First-principles data

Compound	Space group	Case	Theory	Remark	Result	lab value
trigonal TiPbAg₂O₄	No. 164	at 4 GPa	revPBE	-	magnetic moment 0.1 μ_B/atom	-
orthorhombic ZnSiO₃	No. 72	started as C2/c	PBE	-	calculated density 3.268 g/cm³; mean nearest-neighbour distance 1.700 Å; lattice parameter a 9.453 Å; b-axis lattice constant 11.01 Å; cell length c 5.526 Å; minimum nearest-neighbour distance for Zn 1.959 Å	ZnSiO3 (amorphous): density = 3.86 g/cm³ (glass)
hexagonal HgO	-	+1.5% uniaxial strain along [1-100]	PBE+D3(BJ)	without LO-TO splitting	highest phonon wavenumber at q = 0 (without LO–TO splitting) 552 cm^-1	-
hexagonal ordered W₀.₅Mo₀.₅OS	No. 187	at 4 GPa	PBE+D3(BJ)	-	volumetric change -5.341 %	-
cubic GaAuScY	No. 215	+1.6% biaxial strain in the (001) plane	PBEsol	-	calculated density 8.050 g/cm³; mean nearest-neighbour distance 2.962 Å; shortest Au–neighbor distance in the first coordination shell 2.949 Å; longest Au–X distance (X = first-shell neighbor) 3.037 Å; strain perpendicular to the (001) plane -2.355 %	-
monoclinic GeSi₂O₆	No. 5	+2.4% biaxial strain in the (001) plane	PBE	-	volume 14 Å^3/atom	-
trigonal Bi₂Ca₂Ba	No. 164	-	PET-OMat-S (machine-learned potential)	-	volume 42 Å^3/atom	-
rhombohedral ordered Mg₀.₂Zn₀.₈Te	No. 160	-	PBE+D3	-	volume 30 Å^3/atom	-